Relaxed structures from a DFT study of an adlayer of atomic O on Al-terminated D023-ZrAl3(110)

They can include metastable forms and reference structures, such as a clean host or a free molecule. Learned potentials proposed many of the starting structures, and made any amorphous part.

A slab (Al66O18Zr18), relaxed in rev-vdW-DF2 with the first 48 atoms held:
102
Lattice="12.1265 0 0 -0.2084 12.1247 0 0 0 25" pbc="T T F"
Al 6.063 0 6
Al 0.993 1.01 6
Al 8.05 2.021 6
Al 2.979 3.031 6
Al 10.036 4.042 6
Al 4.966 5.052 6
Al -0.104 6.062 6
Al 6.952 7.073 6
Al 1.882 8.083 6
Al 8.938 9.094 6
Al 3.869 10.104 6
Al 10.925 11.114 6
Al 3.529 0.505 7.417
Zr 10.662 1.439 7.417
Zr 5.437 2.602 7.417
Al 0.444 3.537 7.417
Al 7.502 4.546 7.417
Zr 2.508 5.481 7.417
Zr 9.41 6.644 7.417
Al 4.416 7.579 7.417
Al 11.474 8.588 7.417
Zr 6.481 9.523 7.417
Zr 1.256 10.685 7.417
Al 8.389 11.62 7.417
Al 6.063 0 8.834
Al 0.993 1.01 8.834
Al 8.05 2.021 8.834
Al 2.979 3.031 8.834
Al 10.036 4.042 8.834
Al 4.966 5.052 8.834
Al -0.104 6.062 8.834
Al 6.952 7.073 8.834
Al 1.882 8.083 8.834
Al 8.938 9.094 8.834
Al 3.869 10.104 8.834
Al 10.925 11.114 8.834
Zr 3.451 0.581 10.25
Al 10.584 1.516 10.25
Al 5.515 2.525 10.25
Zr 0.522 3.46 10.25
Zr 7.423 4.623 10.25
Al 2.43 5.558 10.25
Al 9.488 6.567 10.25
Zr 4.495 7.502 10.25
Zr 11.396 8.665 10.25
Al 6.403 9.599 10.25
Al 1.334 10.608 10.25
Zr 8.467 11.543 10.25
Al 4.947 5.077 11.635
Al 12.017 6.129 11.637
Al 6.931 7.098 11.647
Al 1.87 8.105 11.617
Al 0.961 0.942 11.66
Al 7.992 2.006 11.663
Al 2.869 2.996 11.689
Al 10.081 4.098 11.655
Al 8.976 9.118 11.735
Al 10.939 11.073 11.734
Al 6.06 0.004 11.772
Al 3.891 10.123 11.8
Zr 5.261 2.692 12.925
Zr 6.481 9.5 12.988
Zr 10.546 1.482 13.104
Al 0.408 3.611 13.103
Al 7.267 4.83 13.137
Al 4.417 7.478 13.081
Al 3.439 0.627 13.184
Zr 9.266 6.729 13.209
Al 11.383 8.63 13.201
Zr 1.255 10.676 13.225
Zr 2.704 5.296 13.382
Al 7.985 11.738 13.907
O 0.05 2.193 14.224
Al 7.94 2.248 14.34
Al 9.901 4.256 14.319
Al 1.828 8.027 14.286
Al -0.056 6.024 14.362
O 9.694 12.044 14.389
O 6.696 3.552 14.478
O 5.308 8.308 14.624
O 7.624 10.15 14.636
Al 4.202 9.946 14.776
Al 1.205 1.037 14.929
O 3.888 4.105 14.859
Al 10.914 10.848 14.94
O 9.493 2.698 14.958
O 1.517 6.466 15.049
Al 6.482 6.868 15.048
O 2.534 9.474 14.952
O 7.303 0.765 15.057
O 10.535 5.669 15.113
Al 8.906 9 15.09
O 0.354 11.559 15.144
O 8.14 7.45 15.161
Al 5.551 0.709 15.371
Al 3.483 2.43 15.362
Al 5.486 4.087 15.733
O 4.798 11.249 15.72
O 10.155 9.73 15.994
O 2.093 1.867 16.137
O 5.107 2.317 16.235
O 5.965 5.662 16.179

A slab (Al66O18Zr18), relaxed in rev-vdW-DF2 with the first 48 atoms held:
102
Lattice="12.1265 0 0 -0.2084 12.1247 0 0 0 25" pbc="T T F"
Al 6.063 0 6
Al 0.993 1.01 6
Al 8.05 2.021 6
Al 2.979 3.031 6
Al 10.036 4.042 6
Al 4.966 5.052 6
Al -0.104 6.062 6
Al 6.952 7.073 6
Al 1.882 8.083 6
Al 8.938 9.094 6
Al 3.869 10.104 6
Al 10.925 11.114 6
Al 3.529 0.505 7.417
Zr 10.662 1.439 7.417
Zr 5.437 2.602 7.417
Al 0.444 3.537 7.417
Al 7.502 4.546 7.417
Zr 2.508 5.481 7.417
Zr 9.41 6.644 7.417
Al 4.416 7.579 7.417
Al 11.474 8.588 7.417
Zr 6.481 9.523 7.417
Zr 1.256 10.685 7.417
Al 8.389 11.62 7.417
Al 6.063 0 8.834
Al 0.993 1.01 8.834
Al 8.05 2.021 8.834
Al 2.979 3.031 8.834
Al 10.036 4.042 8.834
Al 4.966 5.052 8.834
Al -0.104 6.062 8.834
Al 6.952 7.073 8.834
Al 1.882 8.083 8.834
Al 8.938 9.094 8.834
Al 3.869 10.104 8.834
Al 10.925 11.114 8.834
Zr 3.451 0.581 10.25
Al 10.584 1.516 10.25
Al 5.515 2.525 10.25
Zr 0.522 3.46 10.25
Zr 7.423 4.623 10.25
Al 2.43 5.558 10.25
Al 9.488 6.567 10.25
Zr 4.495 7.502 10.25
Zr 11.396 8.665 10.25
Al 6.403 9.599 10.25
Al 1.334 10.608 10.25
Zr 8.467 11.543 10.25
Al 0.953 0.933 11.629
Al 11.982 6.151 11.602
Al 1.852 8.097 11.628
Al 7.969 1.997 11.671
Al 2.886 3.041 11.662
Al 10.066 4.068 11.692
Al 4.949 5.106 11.654
Al 6.97 7.093 11.658
Al 3.884 10.125 11.698
Al 10.929 11.051 11.715
Al 8.986 9.097 11.772
Al 5.842 12.111 11.854
Zr 5.255 2.7 12.928
Al 0.392 3.41 12.971
Zr 6.469 9.471 13.03
Zr 10.476 1.367 13.107
Al 7.373 4.711 13.068
Al 3.382 0.694 13.18
Zr 9.347 6.671 13.207
Al 4.588 7.495 13.242
Al 11.448 8.589 13.181
Zr 1.244 10.712 13.206
Zr 2.751 5.333 13.499
O 0.878 4.62 14.135
Al 7.878 11.674 14.055
O -0.014 2.106 14.161
Al 2.017 8.123 14.279
Al 7.951 2.205 14.389
Al 9.913 4.198 14.365
O 9.612 11.975 14.422
O 6.697 3.495 14.476
Al 4.017 10.396 14.527
Al 0.017 6.142 14.598
O 7.559 10.056 14.742
Al 1.18 1.047 14.944
O 3.917 4.176 14.921
Al 6.663 6.683 14.896
O 2.448 9.688 14.886
Al 10.903 10.812 14.918
O 9.497 2.655 15.023
O 10.565 5.618 15.113
O 8.273 7.358 15.143
Al 8.911 8.952 15.099
O 0.305 11.585 15.136
O 7.283 0.765 15.175
O 1.579 6.722 15.197
Al 3.469 2.492 15.39
Al 5.531 0.803 15.472
Al 5.535 4.085 15.763
O 4.665 11.391 15.779
O 10.173 9.682 15.978
O 2.053 1.93 16.121
O 6.132 5.621 16.166
O 5.079 2.38 16.32

A slab (Al66O18Zr18), relaxed in rev-vdW-DF2 with the first 48 atoms held:
102
Lattice="12.1265 0 0 -0.2084 12.1247 0 0 0 25" pbc="T T F"
Al 6.063 0 6
Al 0.993 1.01 6
Al 8.05 2.021 6
Al 2.979 3.031 6
Al 10.036 4.042 6
Al 4.966 5.052 6
Al -0.104 6.062 6
Al 6.952 7.073 6
Al 1.882 8.083 6
Al 8.938 9.094 6
Al 3.869 10.104 6
Al 10.925 11.114 6
Al 3.529 0.505 7.417
Zr 10.662 1.439 7.417
Zr 5.437 2.602 7.417
Al 0.444 3.537 7.417
Al 7.502 4.546 7.417
Zr 2.508 5.481 7.417
Zr 9.41 6.644 7.417
Al 4.416 7.579 7.417
Al 11.474 8.588 7.417
Zr 6.481 9.523 7.417
Zr 1.256 10.685 7.417
Al 8.389 11.62 7.417
Al 6.063 0 8.834
Al 0.993 1.01 8.834
Al 8.05 2.021 8.834
Al 2.979 3.031 8.834
Al 10.036 4.042 8.834
Al 4.966 5.052 8.834
Al -0.104 6.062 8.834
Al 6.952 7.073 8.834
Al 1.882 8.083 8.834
Al 8.938 9.094 8.834
Al 3.869 10.104 8.834
Al 10.925 11.114 8.834
Zr 3.451 0.581 10.25
Al 10.584 1.516 10.25
Al 5.515 2.525 10.25
Zr 0.522 3.46 10.25
Zr 7.423 4.623 10.25
Al 2.43 5.558 10.25
Al 9.488 6.567 10.25
Zr 4.495 7.502 10.25
Zr 11.396 8.665 10.25
Al 6.403 9.599 10.25
Al 1.334 10.608 10.25
Zr 8.467 11.543 10.25
Al 10.108 4.098 11.646
Al -0.096 6.14 11.636
Al 1.881 8.097 11.613
Al 0.974 0.951 11.652
Al 7.994 2.033 11.733
Al 4.949 5.027 11.665
Al 6.933 7.089 11.702
Al 8.977 9.119 11.692
Al 10.941 11.099 11.738
Al 6.017 0.016 11.768
Al 2.908 2.991 11.763
Al 3.876 10.121 11.751
Zr 5.344 2.6 13.007
Al 7.477 4.742 13.035
Zr 6.492 9.569 12.959
Al 3.409 0.566 13.058
Zr 10.587 1.529 13.103
Al 0.435 3.604 13.142
Al 4.521 7.4 13.145
Zr 9.345 6.764 13.198
Al 11.384 8.697 13.192
Zr 1.271 10.687 13.223
Zr 2.624 5.388 13.317
Al 8.122 11.829 13.816
O 0.08 2.193 14.274
Al 9.912 4.254 14.314
Al -0.066 6.034 14.344
Al 1.811 8.053 14.257
O 10 0.006 14.433
O 6.616 3.808 14.474
O 7.761 10.212 14.506
Al 7.814 2.375 14.552
O 5.34 8.499 14.624
Al 4.15 9.962 14.749
Al 1.301 1.071 14.927
Al 5.252 5.043 14.926
O 2.49 9.501 14.934
Al 5.606 0.371 15.019
O 7.358 0.733 15.011
O 9.43 2.75 15.026
O 1.472 6.523 15.041
Al 9.082 9.091 14.975
Al 10.989 10.954 15.021
O 3.631 4.389 15.127
O 10.515 5.703 15.074
O 0.461 11.586 15.15
Al 6.577 7.294 15.205
O 8.275 7.564 15.155
O 5.01 2.003 15.287
Al 3.424 2.688 15.435
O 4.873 11.089 15.805
O 10.216 9.817 16.029
O 5.901 6.057 16.144
O 2.142 1.895 16.177

A slab (Al66O18Zr18), relaxed in rev-vdW-DF2 with the first 48 atoms held:
102
Lattice="12.1265 0 0 -0.2084 12.1247 0 0 0 25" pbc="T T F"
Al 6.063 0 6
Al 0.993 1.01 6
Al 8.05 2.021 6
Al 2.979 3.031 6
Al 10.036 4.042 6
Al 4.966 5.052 6
Al -0.104 6.062 6
Al 6.952 7.073 6
Al 1.882 8.083 6
Al 8.938 9.094 6
Al 3.869 10.104 6
Al 10.925 11.114 6
Al 3.529 0.505 7.417
Zr 10.662 1.439 7.417
Zr 5.437 2.602 7.417
Al 0.444 3.537 7.417
Al 7.502 4.546 7.417
Zr 2.508 5.481 7.417
Zr 9.41 6.644 7.417
Al 4.416 7.579 7.417
Al 11.474 8.588 7.417
Zr 6.481 9.523 7.417
Zr 1.256 10.685 7.417
Al 8.389 11.62 7.417
Al 6.063 0 8.834
Al 0.993 1.01 8.834
Al 8.05 2.021 8.834
Al 2.979 3.031 8.834
Al 10.036 4.042 8.834
Al 4.966 5.052 8.834
Al -0.104 6.062 8.834
Al 6.952 7.073 8.834
Al 1.882 8.083 8.834
Al 8.938 9.094 8.834
Al 3.869 10.104 8.834
Al 10.925 11.114 8.834
Zr 3.451 0.581 10.25
Al 10.584 1.516 10.25
Al 5.515 2.525 10.25
Zr 0.522 3.46 10.25
Zr 7.423 4.623 10.25
Al 2.43 5.558 10.25
Al 9.488 6.567 10.25
Zr 4.495 7.502 10.25
Zr 11.396 8.665 10.25
Al 6.403 9.599 10.25
Al 1.334 10.608 10.25
Zr 8.467 11.543 10.25
Al 0.945 0.948 11.648
Al 10.082 4.069 11.65
Al 12.012 6.102 11.642
Al 1.841 8.081 11.611
Al 6.056 0.01 11.73
Al 8.002 2.067 11.74
Al 2.939 2.99 11.737
Al 4.961 5.067 11.714
Al 6.931 7.092 11.696
Al 8.951 9.098 11.712
Al 10.922 11.073 11.732
Al 3.84 10.121 11.766
Zr 6.422 9.567 12.946
Zr 5.432 2.646 12.984
Al 7.365 4.716 13.043
Al 3.32 0.561 13.061
Zr 10.559 1.476 13.104
Al 4.344 7.492 13.057
Al 0.532 3.452 13.208
Zr 9.304 6.709 13.21
Al 11.351 8.644 13.183
Zr 1.224 10.655 13.222
Zr 2.582 5.333 13.312
Al 8.099 11.753 13.773
Al 9.77 4.14 14.291
Al 12.023 5.932 14.323
Al 1.747 8.006 14.276
O 12.066 2.166 14.394
O 9.759 12.051 14.403
O 4.397 1.363 14.468
O 7.716 10.15 14.518
O 5.313 8.337 14.556
Al 5.646 0.057 14.801
Al 7.705 2.344 14.756
Al 6.598 7.027 14.915
Al 4.155 9.766 14.889
O 7.308 0.634 14.965
Al 1.122 1.012 15.041
O 9.392 2.615 15.027
Al 3.146 2.66 15.013
O 10.477 5.553 15.027
O 1.412 6.463 15.037
O 2.466 9.421 14.98
Al 10.929 10.84 14.989
O 3.697 4.309 15.099
O 8.277 7.456 15.119
Al 8.979 9.031 15.061
O 0.388 11.497 15.189
O 6.199 3.096 15.264
Al 5.401 4.646 15.318
O 4.859 10.977 15.854
O 2.148 1.852 16.12
O 5.946 6.019 16.133
O 10.159 9.748 16.055

A slab (Al66O21Zr18), relaxed in rev-vdW-DF2 with the first 48 atoms held:
105
Lattice="12.1265 0 0 -0.2084 12.1247 0 0 0 25" pbc="T T F"
Al 6.063 0 6
Al 0.993 1.01 6
Al 8.05 2.021 6
Al 2.979 3.031 6
Al 10.036 4.042 6
Al 4.966 5.052 6
Al -0.104 6.062 6
Al 6.952 7.073 6
Al 1.882 8.083 6
Al 8.938 9.094 6
Al 3.869 10.104 6
Al 10.925 11.114 6
Al 3.529 0.505 7.417
Zr 10.662 1.439 7.417
Zr 5.437 2.602 7.417
Al 0.444 3.537 7.417
Al 7.502 4.546 7.417
Zr 2.508 5.481 7.417
Zr 9.41 6.644 7.417
Al 4.416 7.579 7.417
Al 11.474 8.588 7.417
Zr 6.481 9.523 7.417
Zr 1.256 10.685 7.417
Al 8.389 11.62 7.417
Al 6.063 0 8.834
Al 0.993 1.01 8.834
Al 8.05 2.021 8.834
Al 2.979 3.031 8.834
Al 10.036 4.042 8.834
Al 4.966 5.052 8.834
Al -0.104 6.062 8.834
Al 6.952 7.073 8.834
Al 1.882 8.083 8.834
Al 8.938 9.094 8.834
Al 3.869 10.104 8.834
Al 10.925 11.114 8.834
Zr 3.451 0.581 10.25
Al 10.584 1.516 10.25
Al 5.515 2.525 10.25
Zr 0.522 3.46 10.25
Zr 7.423 4.623 10.25
Al 2.43 5.558 10.25
Al 9.488 6.567 10.25
Zr 4.495 7.502 10.25
Zr 11.396 8.665 10.25
Al 6.403 9.599 10.25
Al 1.334 10.608 10.25
Zr 8.467 11.543 10.25
Al 11.895 6.134 11.541
Al 1.839 8.143 11.548
Al 8.027 2 11.643
Al 7.029 7.102 11.581
Al 0.985 0.964 11.651
Al 2.925 3.027 11.663
Al 10.058 4.082 11.674
Al 4.994 5.098 11.665
Al 8.976 9.12 11.719
Al 3.945 10.125 11.736
Al 10.981 11.075 11.718
Al 5.899 12.11 11.821
Zr 5.343 2.67 12.957
Al 0.496 3.674 13.011
Zr 10.645 1.502 13.104
Al 7.321 4.793 13.119
Zr 6.516 9.434 13.068
Al 3.399 0.745 13.174
Al 4.547 7.44 13.157
Al 11.365 8.677 13.19
Zr 9.347 6.713 13.254
O 1.158 8.536 13.262
Zr 1.322 10.797 13.289
Zr 3.046 5.022 13.69
Al 8.018 11.648 13.878
O 0.978 5.09 14.062
Al 8.054 2.165 14.294
O 0.085 2.412 14.251
Al 9.967 4.162 14.285
O 3.192 7.014 14.275
O 9.735 11.999 14.257
O 5.751 7.919 14.435
O 6.82 3.45 14.503
Al 3.966 10.662 14.572
O 7.696 10.087 14.699
Al 11.973 6.316 14.802
Al 1.242 1.234 14.925
Al 1.972 8.167 14.879
O 9.578 2.625 14.967
O 2.512 9.808 15.034
Al 10.958 10.884 14.956
O 7.472 0.706 15.096
O 4.144 4.001 15.064
Al 6.851 6.667 15.092
O 0.325 11.769 15.093
O 10.478 5.543 15.159
O 8.436 7.413 15.244
Al 9 9.037 15.266
Al 3.722 2.285 15.511
Al 5.801 0.718 15.605
O 0.772 7.363 15.78
Al 5.779 3.967 15.891
O 4.865 11.336 15.881
O 10.195 9.888 16.128
O 2.205 1.929 16.168
O 6.291 5.535 16.287
O 5.338 2.268 16.473

A slab (Al66O21Zr18), relaxed in rev-vdW-DF2 with the first 48 atoms held:
105
Lattice="12.1265 0 0 -0.2084 12.1247 0 0 0 25" pbc="T T F"
Al 6.063 0 6
Al 0.993 1.01 6
Al 8.05 2.021 6
Al 2.979 3.031 6
Al 10.036 4.042 6
Al 4.966 5.052 6
Al -0.104 6.062 6
Al 6.952 7.073 6
Al 1.882 8.083 6
Al 8.938 9.094 6
Al 3.869 10.104 6
Al 10.925 11.114 6
Al 3.529 0.505 7.417
Zr 10.662 1.439 7.417
Zr 5.437 2.602 7.417
Al 0.444 3.537 7.417
Al 7.502 4.546 7.417
Zr 2.508 5.481 7.417
Zr 9.41 6.644 7.417
Al 4.416 7.579 7.417
Al 11.474 8.588 7.417
Zr 6.481 9.523 7.417
Zr 1.256 10.685 7.417
Al 8.389 11.62 7.417
Al 6.063 0 8.834
Al 0.993 1.01 8.834
Al 8.05 2.021 8.834
Al 2.979 3.031 8.834
Al 10.036 4.042 8.834
Al 4.966 5.052 8.834
Al -0.104 6.062 8.834
Al 6.952 7.073 8.834
Al 1.882 8.083 8.834
Al 8.938 9.094 8.834
Al 3.869 10.104 8.834
Al 10.925 11.114 8.834
Zr 3.451 0.581 10.25
Al 10.584 1.516 10.25
Al 5.515 2.525 10.25
Zr 0.522 3.46 10.25
Zr 7.423 4.623 10.25
Al 2.43 5.558 10.25
Al 9.488 6.567 10.25
Zr 4.495 7.502 10.25
Zr 11.396 8.665 10.25
Al 6.403 9.599 10.25
Al 1.334 10.608 10.25
Zr 8.467 11.543 10.25
Al 11.894 6.101 11.53
Al 0.985 0.975 11.644
Al 7.995 1.996 11.63
Al 2.908 3.016 11.649
Al 4.984 5.093 11.626
Al 6.998 7.122 11.561
Al 1.805 8.164 11.59
Al 10.031 4.066 11.707
Al 3.944 10.109 11.704
Al 11.016 11.093 11.709
Al 8.993 9.107 11.764
Al 5.89 12.122 11.847
Zr 5.308 2.691 12.948
Al 0.436 3.672 13.042
Zr 9.263 6.587 13.049
Zr 10.557 1.529 13.098
Al 7.242 4.797 13.121
Zr 6.51 9.471 13.051
Al 3.413 0.754 13.171
Al 4.585 7.478 13.171
Zr 1.418 10.784 13.212
Al 11.343 8.406 13.307
O 1.05 8.552 13.354
Zr 3.005 5.074 13.596
Al 7.913 11.682 14.031
O 1.006 5.021 14.125
O 0.051 2.336 14.199
O 3.194 7.043 14.231
Al 7.995 2.215 14.27
O 9.607 12.111 14.448
O 6.76 3.494 14.504
O 5.79 7.943 14.452
Al 11.002 11.074 14.493
Al 4.052 10.666 14.582
Al 9.887 4.388 14.704
Al 8.994 8.889 14.694
O 9.548 2.683 14.847
O 7.724 10.085 14.797
Al 1.223 1.172 14.887
Al 1.969 8.161 14.899
O 10.68 9.399 14.874
O 4.08 4.09 15.034
O 2.584 9.791 14.951
Al -0.105 6.077 15.15
Al 6.898 6.694 15.099
O 0.359 11.685 15.115
O 7.384 0.805 15.157
O 8.535 7.317 15.221
Al 3.65 2.379 15.48
Al 5.707 0.816 15.653
Al 5.705 4.039 15.879
O 10.885 5.061 15.915
O 0.844 7.317 15.852
O 4.813 11.418 15.938
O 2.151 1.938 16.115
O 6.29 5.577 16.281
O 5.239 2.37 16.492

A slab (Al66O21Zr18), relaxed in rev-vdW-DF2 with the first 48 atoms held:
105
Lattice="12.1265 0 0 -0.2084 12.1247 0 0 0 25" pbc="T T F"
Al 6.063 0 6
Al 0.993 1.01 6
Al 8.05 2.021 6
Al 2.979 3.031 6
Al 10.036 4.042 6
Al 4.966 5.052 6
Al -0.104 6.062 6
Al 6.952 7.073 6
Al 1.882 8.083 6
Al 8.938 9.094 6
Al 3.869 10.104 6
Al 10.925 11.114 6
Al 3.529 0.505 7.417
Zr 10.662 1.439 7.417
Zr 5.437 2.602 7.417
Al 0.444 3.537 7.417
Al 7.502 4.546 7.417
Zr 2.508 5.481 7.417
Zr 9.41 6.644 7.417
Al 4.416 7.579 7.417
Al 11.474 8.588 7.417
Zr 6.481 9.523 7.417
Zr 1.256 10.685 7.417
Al 8.389 11.62 7.417
Al 6.063 0 8.834
Al 0.993 1.01 8.834
Al 8.05 2.021 8.834
Al 2.979 3.031 8.834
Al 10.036 4.042 8.834
Al 4.966 5.052 8.834
Al -0.104 6.062 8.834
Al 6.952 7.073 8.834
Al 1.882 8.083 8.834
Al 8.938 9.094 8.834
Al 3.869 10.104 8.834
Al 10.925 11.114 8.834
Zr 3.451 0.581 10.25
Al 10.584 1.516 10.25
Al 5.515 2.525 10.25
Zr 0.522 3.46 10.25
Zr 7.423 4.623 10.25
Al 2.43 5.558 10.25
Al 9.488 6.567 10.25
Zr 4.495 7.502 10.25
Zr 11.396 8.665 10.25
Al 6.403 9.599 10.25
Al 1.334 10.608 10.25
Zr 8.467 11.543 10.25
Al 0.91 0.914 11.528
Al 2.896 3.006 11.65
Al 4.955 5.082 11.624
Al 6.93 7.087 11.646
Al 1.935 8.04 11.605
Al 7.973 2.009 11.667
Al 10.092 4.072 11.686
Al 11.995 6.194 11.746
Al 8.906 9.091 11.653
Al 10.934 11.067 11.713
Al 3.922 10.117 11.752
Al 5.866 12.122 11.796
Zr 5.243 2.723 12.958
Al 0.432 3.305 13.014
Zr 6.497 9.489 12.953
Zr 10.474 1.369 13.108
Al 7.25 4.83 13.144
Al 4.483 7.474 13.146
Al 3.568 0.639 13.191
Zr 9.259 6.707 13.239
Al 11.169 8.633 13.161
Zr 1.308 10.565 13.161
Zr 2.721 5.316 13.417
Al 7.896 11.735 13.927
O 0.089 1.893 14.097
O 2.138 0.115 14.168
Al 9.862 4.244 14.335
O 0.983 4.397 14.263
O 0.366 9.062 14.273
Al 7.946 2.236 14.362
Al 1.904 8.102 14.435
O 6.724 3.556 14.5
O 9.587 12.041 14.518
Al 0.08 5.89 14.639
O 7.628 10.115 14.612
O 5.405 8.318 14.692
O 2.774 9.544 14.831
O 3.98 4.179 14.858
Al 4.445 9.97 14.886
O 9.507 2.676 14.986
Al 8.961 8.998 15.05
O 7.258 0.787 15.097
Al 6.547 6.879 15.09
O 10.593 5.58 15.175
O 1.57 6.614 15.224
O 8.21 7.429 15.151
Al 1.059 1.019 15.344
Al 3.5 2.545 15.413
Al 5.525 0.778 15.494
Al 5.549 4.125 15.775
Al 10.566 11.249 15.756
O 4.833 11.309 15.884
O 2.083 2.097 16.183
O 6.057 5.682 16.237
O 9.94 9.758 16.232
O -0.131 12.005 16.154
O 5.117 2.399 16.323

A slab (Al66O24Zr18), relaxed in rev-vdW-DF2 with the first 48 atoms held:
108
Lattice="12.1265 0 0 -0.2084 12.1247 0 0 0 25" pbc="T T F"
Al 6.063 0 6
Al 0.993 1.01 6
Al 8.05 2.021 6
Al 2.979 3.031 6
Al 10.036 4.042 6
Al 4.966 5.052 6
Al -0.104 6.062 6
Al 6.952 7.073 6
Al 1.882 8.083 6
Al 8.938 9.094 6
Al 3.869 10.104 6
Al 10.925 11.114 6
Al 3.529 0.505 7.417
Zr 10.662 1.439 7.417
Zr 5.437 2.602 7.417
Al 0.444 3.537 7.417
Al 7.502 4.546 7.417
Zr 2.508 5.481 7.417
Zr 9.41 6.644 7.417
Al 4.416 7.579 7.417
Al 11.474 8.588 7.417
Zr 6.481 9.523 7.417
Zr 1.256 10.685 7.417
Al 8.389 11.62 7.417
Al 6.063 0 8.834
Al 0.993 1.01 8.834
Al 8.05 2.021 8.834
Al 2.979 3.031 8.834
Al 10.036 4.042 8.834
Al 4.966 5.052 8.834
Al -0.104 6.062 8.834
Al 6.952 7.073 8.834
Al 1.882 8.083 8.834
Al 8.938 9.094 8.834
Al 3.869 10.104 8.834
Al 10.925 11.114 8.834
Zr 3.451 0.581 10.25
Al 10.584 1.516 10.25
Al 5.515 2.525 10.25
Zr 0.522 3.46 10.25
Zr 7.423 4.623 10.25
Al 2.43 5.558 10.25
Al 9.488 6.567 10.25
Zr 4.495 7.502 10.25
Zr 11.396 8.665 10.25
Al 6.403 9.599 10.25
Al 1.334 10.608 10.25
Zr 8.467 11.543 10.25
Al 7.092 7.162 11.477
Al 10.997 11.176 11.544
Al 0.972 0.985 11.596
Al 10.102 3.997 11.574
Al 4.86 4.927 11.567
Al 12.019 6.035 11.625
Al 1.79 8.112 11.637
Al 8.011 2 11.684
Al 8.989 9.205 11.662
Al 2.905 3.001 11.801
Al 3.919 10.056 11.761
Al 5.831 12.098 11.762
Zr 5.51 2.568 12.982
Al 4.937 7.198 13.05
Zr 6.544 9.444 12.959
Zr 10.562 1.425 13.081
Al 8.402 11.536 13.079
Zr 2.616 5.544 13.242
Zr 9.304 6.928 13.154
Al 11.304 8.749 13.229
Zr 1.359 10.669 13.172
Al 7.143 4.911 13.304
Al 0.339 3.521 13.368
O 2.134 3.493 13.64
Al 3.832 0.361 13.825
O 3.528 7.264 14.098
O 0.032 1.951 14.224
O 5.997 6.135 14.175
O 9.823 11.853 14.181
O 2.122 0.178 14.321
Al 9.938 4.028 14.261
O 8.648 5.208 14.267
Al 11.822 6.237 14.334
O 11.877 10.06 14.33
Al 1.958 8.045 14.433
O 4.254 1.954 14.522
Al 4.127 9.744 14.616
O 7.505 10.659 14.582
O 11.576 4.511 14.722
O 6.519 3.691 14.784
O 9.378 2.514 14.883
O 1.301 6.511 14.944
Al 6.27 11.956 14.939
Al 7.667 2.276 14.99
O 8.101 7.802 14.989
O 5.566 8.753 14.952
Al 8.801 9.383 15.034
O 2.443 9.588 15.049
O 4.596 11.416 15.013
Al 3.049 3.076 15.215
O 3.796 4.642 15.274
Al 1.026 1.11 15.526
Al 6.504 7.339 15.535
Al 10.891 11.067 15.516
Al 5.454 4.996 15.578
O 7.054 1.037 15.988
O 9.822 9.936 16.244
O 12.109 0.031 16.307
O 1.997 2.302 16.276
O 6.06 6.157 16.706

A slab (Al66O24Zr18), relaxed in rev-vdW-DF2 with the first 48 atoms held:
108
Lattice="12.1265 0 0 -0.2084 12.1247 0 0 0 25" pbc="T T F"
Al 6.063 0 6
Al 0.993 1.01 6
Al 8.05 2.021 6
Al 2.979 3.031 6
Al 10.036 4.042 6
Al 4.966 5.052 6
Al -0.104 6.062 6
Al 6.952 7.073 6
Al 1.882 8.083 6
Al 8.938 9.094 6
Al 3.869 10.104 6
Al 10.925 11.114 6
Al 3.529 0.505 7.417
Zr 10.662 1.439 7.417
Zr 5.437 2.602 7.417
Al 0.444 3.537 7.417
Al 7.502 4.546 7.417
Zr 2.508 5.481 7.417
Zr 9.41 6.644 7.417
Al 4.416 7.579 7.417
Al 11.474 8.588 7.417
Zr 6.481 9.523 7.417
Zr 1.256 10.685 7.417
Al 8.389 11.62 7.417
Al 6.063 0 8.834
Al 0.993 1.01 8.834
Al 8.05 2.021 8.834
Al 2.979 3.031 8.834
Al 10.036 4.042 8.834
Al 4.966 5.052 8.834
Al -0.104 6.062 8.834
Al 6.952 7.073 8.834
Al 1.882 8.083 8.834
Al 8.938 9.094 8.834
Al 3.869 10.104 8.834
Al 10.925 11.114 8.834
Zr 3.451 0.581 10.25
Al 10.584 1.516 10.25
Al 5.515 2.525 10.25
Zr 0.522 3.46 10.25
Zr 7.423 4.623 10.25
Al 2.43 5.558 10.25
Al 9.488 6.567 10.25
Zr 4.495 7.502 10.25
Zr 11.396 8.665 10.25
Al 6.403 9.599 10.25
Al 1.334 10.608 10.25
Zr 8.467 11.543 10.25
Al 3.043 3.014 11.543
Al 6.968 7.112 11.503
Al 8.025 2.019 11.598
Al 10.097 4.061 11.621
Al 4.873 4.978 11.578
Al 1.766 8.109 11.619
Al 11.004 11.183 11.647
Al -0.092 6.04 11.723
Al 9.008 9.243 11.698
Al 3.85 10.05 11.722
Al 5.782 12.107 11.682
Al 1.085 1.027 11.864
Zr 5.522 2.612 12.988
Zr 9.229 6.863 13.023
Zr 6.563 9.38 13.007
Zr 10.484 1.497 13.069
Zr 2.457 5.415 13.061
Al 8.16 11.695 13.079
Al 4.717 7.254 13.207
Al 11.421 8.637 13.189
Zr 1.168 10.6 13.256
Al 7.005 5.011 13.416
Al 3.8 0.522 13.485
O 2.009 0.571 13.618
Al 0.292 3.645 13.709
O 3.178 7.044 14.101
O 9.584 11.958 14.192
O 1.958 3.899 14.341
Al 9.787 4.106 14.291
O 8.539 5.346 14.342
O 5.749 6.098 14.302
O 12.009 2.028 14.391
O 4.138 2.059 14.392
O 10.651 7.464 14.434
Al 4.003 9.91 14.409
Al 1.79 8.042 14.677
O 7.19 10.766 14.743
O 6.527 3.732 14.822
O 5.222 8.634 14.774
O 4.381 11.584 14.842
O 9.265 2.575 14.906
O 11.358 4.619 14.949
Al 11.839 6.292 14.943
O 7.78 8.098 14.878
Al 10.813 10.821 14.889
Al 6.256 0.041 14.965
O 2.394 9.646 14.992
Al 7.579 2.275 15.105
Al 1.08 0.974 15.189
O 0.24 11.474 15.217
Al 8.448 9.624 15.302
Al 3.065 2.998 15.532
Al 6.32 7.37 15.522
O 1.009 6.974 15.775
Al 5.515 4.918 15.882
O 6.875 1.115 16.148
O 9.89 9.973 16.075
O 4.033 4.217 16.227
O 2.066 1.815 16.272
O 6.193 6.237 16.793
